First-principles data

formula, case, theory, remark, Arrhenius activation energy of the reaction from the adsorbed state (250 °C) [eV], log10 of the rate constant of the reaction from the adsorbed state in s⁻¹ (250 °C), log10 of the reaction probability per collision (250 °C)
tungsten (110) surface with an ordered (2×1) oxygen adlayer in three-fold hollows at half-monolayer coverage, "reaction Hf(NMe2)4 → C8H23HfN4* + H* (by C-H scission, on the surface's metal atoms; Hf(NMe2)4 = tetrakis(dimethylamido)hafnium) at a full inhibitor layer of aniline (bound by aniline → C6H6N* + ½ H2; 3.5 per nm²), 1.70 nm² cell, gas at 10 Pa", transition-state theory on optB88-vdW//r²SCAN+rVV10, not checked against measurements; with estimated vibrations, 1.72, -8.5, -20.9